First-principles data

HSE06 hybrid DFT predicts that the (100) surface of tetragonal Ge2La2NSc2 (space group I4/mmm, no. 139) (4.4 Å thick film) has a calculated band gap of 0.00 eV. HSE03 predicts that selenium on the sulfur site (next to 1 Sb) in a sheet of S2Sb (1/20 substitution) (remark: doubtful: the cells may differ in a second way, such as a distortion that only some of them made, so their differences needn't come from the stated change) has an EA of 3.19 eV. optB88-vdW gives platinum on the ruthenium site (4-fold site) in monoclinic Ga8Ru3Y3 (space group C2/m, no. 12) (1/6 substitution) a density of electronic states g(E) within roughly 0.4 eV on either side of the Fermi level of 0.503 states/eV per atom. DFT-LDA gives the (11-20) surface of trigonal Br6CsSbSr (space group P312, no. 149) (11.4 Å thick film) (remark: doubtful: it includes the strain energy of another functional's geometry) a surface formation energy of 0.22 J/m^2.